crystal & space group & functional & remark & result \\
\hline
R3m NiS(02-21) on P42/mnm ZnF2(110) & - & r²SCAN+rVV10 & this method failed a lab check: work of separation & work of separation 0.406 J/m² \\
P63mc AlN(0001)B on Fm-3m HfO2(111), fit 2 & - & r²SCAN+rVV10 & - & work of separation 3.13 J/m²; shortest distance across 1.90 Å; interface dipole 0.853 eV \\
Fd-3m HfW2(100) on P213 PtAl(100) & - & r²SCAN+rVV10 & - & work of separation 3.76 J/m²; shortest distance across 2.53 Å; contact potential -0.780 eV \\
I4/mmm Ca2ZnN2(001) on P42/mnm SnO2(100) & - & r²SCAN+rVV10 & - & work of separation 1.06 J/m²; shortest distance across 2.33 Å; interface dipole -3.52 eV \\
La4O4Se3(010)/cubic GeTe(100) heterostructure, lattice match 2 & - & r²SCAN+rVV10 with HSE06 band edges & - & valence offset (film less substrate) -1.08 eV; conduction offset (film less substrate) 0.871 eV \\
GdSi on Si(110), with segregated Se & - & DFT (r2SCAN) & - & interface energy 0.491 J/m² \\
XeF3(11-1)/BaSnO3(100) heterostructure & - & r²SCAN+rVV10 with HSE06 band edges & - & valence offset (film less substrate) -1.41 eV; conduction offset (film less substrate) 0.241 eV \\
I4/mmm Mn3Ga(112) on P4/mbm Ta3B2(111) & - & r²SCAN+rVV10 & - & work of separation 4.59 J/m²; shortest distance across 2.09 Å; contact potential 0.288 eV \\
OsPt on amorphous ZrO2 & - & r²SCAN with HSE06 band edges & a learned potential made the glass; doubtful & hole barrier 3.11 eV \\
In0.25Al0.1875Ga0.5625As/Al0.3125Ga0.6875As0.75Sb0.25 on GaAs(001) & - & HSE06 with spin–orbit coupling & - & electron barrier from the first layer into the second 0.341 eV; hole barrier from the first layer into the second -0.240 eV; theoretical first layer's gap 1.26 eV; theoretical second layer's gap 1.37 eV \\
SiO2/Sb3V interface & - & r²SCAN with HSE06 band edges & a learned potential made the glass; doubtful & hole barrier 4.84 eV \\
TmMg(100) on Cu2ZnGeS4(001) & - & r²SCAN+rVV10 & this method failed a lab check: work of separation & work of separation 3.38 J/m² \\
SrMg2As2(10-11)/InP(110) heterostructure & - & r²SCAN+rVV10 with HSE06 band edges & - & valence offset (film less substrate) 0.285 eV; conduction offset (film less substrate) 0.762 eV \\
BeAl2O4(100) (olivine type) with a Ru(0001) overlayer & - & r²SCAN+rVV10 with HSE06 band edges & - & electron barrier 5.11 eV \\
RbY(SeO3)2 & Pnma & r²SCAN+rVV10 & - & energy of formation -1.98 eV per atom \\
BaZnOS(110) on Ba4As2O(110) & - & r²SCAN+rVV10 & - & work of separation 1.35 J/m²; shortest distance across 1.95 Å; interface dipole 1.69 eV \\